Computed values

Si vacancy in NiSi2 [Fm-3m] was studied in RPBE + transition-state theory with r2SCAN vibrations (remark: the same calculation in r2SCAN missed its lab check on diffusion in compounds), where its log10 of the defect's own diffusion coefficient in cm²/s at 300 °C equals -12.1.
Within PBEsol + transition-state theory with r2SCAN vibrations, the ruthenium adatom on the Al termination of CsCl-type RuAl(100) (ideal surface with the energetically preferred termination) (remark: the same calculation in r2SCAN missed its lab check on pure metals' adatoms; uses lower magnetic states in which it wasn't relaxed) is found to have a log10 of the defect's own diffusion coefficient in cm²/s at 300 °C of -16.2, a log10 of the surface mass-transport diffusivity δD in cm³/s at 100 °C (stoichiometric crystal) of -55.0, a log10 of the surface mass-transport diffusivity δD in cm³/s at 300 °C (stoichiometric crystal) of -39.2 and a log10 of the surface mass-transport diffusivity δD in cm³/s at 400 °C (stoichiometric crystal) of -34.8.
Within RPBE + transition-state theory with r2SCAN vibrations, the Ni vacancy on Ni/Si-terminated δ-Ni2Si(101) (ideal cut, lowest-energy termination) (remark: the same calculation in r2SCAN missed its lab check on pure metals' adatoms) is found to have a log10 of the defect's own diffusion coefficient in cm²/s at 300 °C (along [010]) of -8.2, a log10 of the surface mass-transport diffusivity δD in cm³/s at 100 °C (along [010], stoichiometric crystal) of -24.4, a log10 of the surface mass-transport diffusivity δD in cm³/s at 300 °C (along [010], stoichiometric crystal) of -19.3 and a log10 of the surface mass-transport diffusivity δD in cm³/s at 400 °C (along [010], stoichiometric crystal) of -17.9.
An Al vacancy in Al2Au [Fm-3m, No. 225] was studied in PBEsol + transition-state theory with r2SCAN vibrations (remark: the same calculation in r2SCAN missed its lab check on diffusion in compounds), where its log10 of the defect's own diffusion coefficient in cm²/s at 300 °C equals -9.8.